Simulation summary

PBE run on thortveitite-type Cd₂V₂O₇, -2.4% equibiaxial strain in (001) finished: mean electron effective mass = 1.56 m_e
PBE run on InAlZnO₄ (No. 160) (remark: without LO-TO splitting) finished: highest zone-center phonon frequency = 652 cm-1
rVV10 run on CoBr₂ (No. 164) finished: lattice constant a = 3.765 Å, lattice constant c = 6.021 Å, density = 4.913 g/cm³, mean distance to the nearest neighbour = 2.610 Å; vs measured: a = 3.728 Å (CdI2 type), density 4.849 g/cm³ (C6)
PBE run on Pb2ScTaO6 (Amm2) finished: formation energy = -2.37 eV/atom
r2SCAN run on NiCuIn (No. 156), at 10 gigapascals finished: density of states within about 0.4 eV of the Fermi level = 0.451 states/eV per atom
MACE-MPA-0 (machine-learned potential) run on Mn₂ZrPbO₆ (No. 146) finished: elastic constant C44 = 34.00 GPa, Poisson's ratio (Hill average) = 0.333, longitudinal speed of sound in a polycrystal = 5.210 km/s, transverse speed of sound in a polycrystal = 2.607 km/s, elastic Debye temperature = 372.3 K
PBEsol run on TaNbW₂C₂N₂ (No. 25), +4.5% equibiaxial strain in (001) finished: volume = 11.2 Å³/atom
LDA run on Pb₃S₂Te (No. 139) finished: formation energy = -0.47 eV/atom